Calculated properties

When Ti4Os3Be (space group P4/mmm) is calculated with derived from VASP (r2SCAN) and from the RPA on formation and cohesion (on r2SCAN's orbitals), the RPA correction to the DFT formation energy is 0.084 eV per atom. When TaGe2 (space group P6222) is calculated with derived from our DFT code (r2SCAN) and from the RPA on formation and cohesion (on r2SCAN's orbitals), the RPA correction to the DFT formation energy is -0.043 eV per atom. When TlFe(BO3)2 (space group R-3, #148) is calculated with derived from our DFT code (r2SCAN) and from the RPA on formation and cohesion (on r2SCAN's orbitals), the RPA correction to the DFT formation energy is -0.016 eV per atom. We ran derived from our DFT code (r2SCAN) and from the RPA on formation and cohesion (on r2SCAN's orbitals) on KNaSO4 (space group P3m1) and found that its RPA correction to the DFT formation energy is -0.01 eV per atom.